First-principles data

| formula | space group | case | method | remark | result |
|---|---|---|---|---|---|
| IrPd2Zn5 | I4/mmm | (100) surface, 3.9 Å film | HSE | - | calculated E_gap 0.0 eV |
| ordered In0.75Ga0.25Bi | P-43m | Si-for-Ga substitution (SiGa), 1 in 4 | r²SCAN | - | lattice parameter a 6.478 Å; average distance from the dopant site to its 10 nearest neighbors 3.207 Å; change in average atomic volume 0.920 % |
| ordered Hf0.2Zr0.8Co | P4/mmm | Ti-for-Zr substitution (TiZr) (site 1 of 2), 1 in 16 | r²SCAN | doubtful | net μ_spin per cell 19.48 μ_B; maximum local spin moment 1.478 μ_B |
| CrBr2 (chromium dibromide) | P42/mnm | (001) facet, 3.7 Å film | r²SCAN | - | net magnetic moment μ 1.3 μB/atom |
| zinc silicate-V | - | Ga-for-Zn substitution (GaZn) (site 2 of 3), 1 in 8 | r²SCAN | - | substitutional energy 1.8 eV |
| Al5IrHf | P4/mmm | neutral antisite Ir on the Al sublattice (IrAl) (11-fold site), 56-atom cell, from the pure elements | PET-OMat-S (machine-learned potential) | - | ΔEf -0.3 eV |
| AuAgF6 | P312 | neutral Cu interstitial, 24-atom cell, from the pure elements | GGA-PBEsol | - | ΔEf -1.4 eV |
| GaFrS2 | C2/c | (001) facet, 10.9 Å film | HSE | - | average nearest-neighbour interatomic distance 2.577 Å; geometric slab thickness excluding atomic radii 10.01 Å; shortest interatomic distance 2.096 Å |
| NiPt4Fe4Mn | P4mm | - | GGA-PBEsol | not the ground state | DOS near EF (about ±0.4 eV) 0.836 states/eV per atom; spin polarization ratio near the Fermi energy -26.66 %; maximum local spin moment 3.414 μ_B |
| Zr3Ba2O8 | C2/m | - | DD-r2SCANH | - | calculated widest band gap in the vicinity of the Fermi level 6.714 eV; calculated HOMO-LUMO energy gap ΔEHL 6.714 eV |
| FeCrVSi | F-43m | (110) facet, 4.0 Å film | rMS-RPBEl | doubtful: it includes the strain energy of another functional's geometry | surface formation energy 2.3 J m⁻² |
| Rb5H3Cl2 | C2/m | - | HSE03 | - | calculated lowest direct band-gap energy E_dir 4.110 eV |
| Bi2Cd | I4122 | Ag-for-Cd substitution (AgCd), 1 in 8 | HSE | - | substitutional energy 0.8 eV |
| Sn2Ir2Mg | P-3m1 | (11-20) facet, 8.9 Å film | r2SCAN+SOC | doubtful: it includes the strain energy of another functional's geometry | surface formation energy 1.1 J m⁻² |
| RhNaRb2Cl6 | P-3m1 | (10-10) facet, 12.0 Å film | GGA-PBEsol | - | surface formation energy 0.1 J m⁻² |
| Ru2Ba3LiO9 | P-3m1 | neutral interstitial Li (Li_i), 30-atom cell | r2SCAN+rVV10 | - | DOS near EF (about ±0.4 eV) 0.567 states/eV per atom |
| VHf3O8 | C2/m | neutral H interstitial defect (H_i), 36-atom cell, from the pure elements | HSE | doubtful: it includes the strain energy of another functional's geometry | ΔEf -0.6 eV |
| Al7P3As4 | R3m | neutral P vacancy (VP) (site 1 of 3), 56-atom cell | GGA-PBEsol | doubtful: the moment doesn't fit the electron count, so bands are partly filled on this k-mesh | net μ_spin per cell 0.778 μ_B; maximum local spin moment 0.064 μ_B |
| VH4O2ICl | Cm | - | DD-r2SCANH | not the ground state | calculated E_gap 4.9 eV |
| TiVO4 | P212121 | - | HSE | doubtful: it includes the strain energy of another functional's geometry | enthalpy of mixing ΔH_mix from the Pbca end members TiO2 and VO2 8.049 meV atom⁻¹ |
| TaSn3SSe7 | Pm | Bi substituting for Se (site 7 of 7), 14.3% Bi | rev-vdW-DF2 | doubtful: the average over energy may be far from the value at the Fermi level itself, and can even change the other way | DOS near EF (about ±0.4 eV) 0.279 states/eV per atom |
| Rh5Sn | C2/m | (010) surface, 3.9 Å film | DFT-LDA | - | work function 5.3 eV |
| ordered In3Se3.5S0.5 | R-3m | middle pair | rVV10 | - | DOS near EF (about ±0.4 eV) 0.207 states/eV per atom; defect pairing energy (negative when pairing is favourable) -0.013 eV |
| IrBa2O4 | I4/mmm | - | GGA-PBEsol | - | DOS near EF (about ±0.4 eV) 0.472 states/eV per atom |